formula; symmetry; method; net magnetic moment μ [Bohr magnetons per atom]
triclinic CuFe3S5; No. 1; r2SCAN meta-GGA; 0.00